According to vdW-DF-cx, AgIrS₂ (P3̄m1, #164) has a hole mass (harmonic mean over directions) of 0.383 m_e, a shear modulus (Hill average) of 13.71 GPa, a Young's modulus (Hill average) of 39.50 GPa, an elastic constant C11 of 176.9 GPa and an elastic constant C12 of 93.40 GPa.
At the r2SCAN meta-GGA level, BaGe3O4 (P-62c) (+2.4% biaxial strain in the (10-10) plane, other dimensions held) shows a hole mass (harmonic mean over directions) of 0.897 m_e, an energy relative to the unstrained cell of 7.070 meV/atom and a mean in-plane stress, positive in tension of 2.883 GPa.
At the r2SCAN+D4 level, Bi₂SbGaS₆ (R3m, #160) (at 1.5 gigapascals) shows a hole mass (harmonic mean over directions) of 0.564 m_e.
At the DFT-LDA level, ZrHfSnS₆ (P3m1, #156) shows a hole mass (harmonic mean over directions) of 0.780 m_e.
According to HLE17, Cs₂Sb₂TeSe₃ (P1, #1) (remark: doubtful) has a hole mass (harmonic mean over directions) of 3.645 m_e.
According to DFT-LDA, C₂₀H₈F₂Mn₂O₈S₂ (P1̄, #2) (remark: doubtful) has a hole mass (harmonic mean over directions) of 3.003 m_e.
According to HSE06+D3, C20H13Br2P (P-1) (remark: doubtful) has a hole mass (harmonic mean over directions) of 6.700 m_e.
According to DFT (PBEsol), γ-Ba₄Ta₂O₉ (P6₃/m, #176) (at 8 gigapascals) has a hole mass (harmonic mean over directions) of 2.190 m_e.
At the HSE06 hybrid DFT level, CdSiO₃ (P2₁/c, #14) (-1% uniaxial deformation along [010]) (remark: doubtful) shows a hole mass (harmonic mean over directions) of 5.750 m_e.
At the r2SCAN meta-GGA level, Sr4CaO5 (I4/m) shows a hole mass (harmonic mean over directions) of 0.892 m_e, a shear modulus (Hill average) of 63.19 GPa, a Young's modulus (Hill average) of 155.8 GPa, an elastic constant C11 of 187.7 GPa and an elastic constant C12 of 54.64 GPa.
According to r2SCAN+D3(BJ), C₄H₉N (P2₁/c, #14) ([100], [010] shear strain component = +2.25%) (remark: doubtful: the cell may not be fully relaxed) has a hole mass (harmonic mean over directions) of 3.099 m_e.
At the r2SCAN+rVV10 level, CoSCl (C2/m, #12) (remark: doubtful) shows a hole mass (harmonic mean over directions) of 2.475 m_e.
At the DFT (PBEsol) level, K₂LiGaF₆ (Fm3̄m, #225) (at 2.5 gigapascals) (remark: doubtful) shows a hole mass (harmonic mean over directions) of 2.514 m_e.
According to DFT (PBEsol), TiPd₂O₆ (P3̄1m, #162) (remark: doubtful) has a hole mass (harmonic mean over directions) of 1.101 m_e.
According to PBEsol+D3(BJ), rhombohedral LaAlO₃ (R3̄c, #167) ([11̄00], [112̄0] shear strain component = +3.6%) (remark: doubtful) has a hole mass (harmonic mean over directions) of 1.450 m_e.
At the PBEsol+SOC level, ScBr₃ (P6₃/m, #176) shows a hole mass (harmonic mean over directions) of 0.669 m_e.
According to r2SCAN meta-GGA, PbCd₂ZnSe₄ (Pm, #6) (remark: doubtful) has a hole mass (harmonic mean over directions) of 0.709 m_e.
At the DFT (PBEsol) level, Pb₂Cd₄Se₃Te₃ (Cm, #8) shows a hole mass (harmonic mean over directions) of 0.713 m_e.
According to GLLB-SC, Hg₂Mg₄S₃Se₃ (P3m1, #156) has a hole mass (harmonic mean over directions) of 0.461 m_e.
According to mBJ, Ga2Al4P5As (Cm) (+3% biaxial strain in the (001) plane) has a hole mass (harmonic mean over directions) of 0.360 m_e.
At the r2SCAN meta-GGA level, Ba₂YNbO₆ (Fm3̄m, #225) (remark: doubtful) shows a hole mass (harmonic mean over directions) of 1.451 m_e.
According to PBEsol+D3(BJ), CaSnO₃ (R3̄, #148) ((0001) in-plane biaxial strain of -4.5%) has a hole mass (harmonic mean over directions) of 2.237 m_e.
According to DFT (PBEsol), KHgNO3Cl2 (P63/mmc) (remark: doubtful) has a hole mass (harmonic mean over directions) of 9.211 m_e.
At the r2SCAN meta-GGA level, NaCoC4O4 (I-4m2) shows a hole mass (harmonic mean over directions) of 3.153 m_e.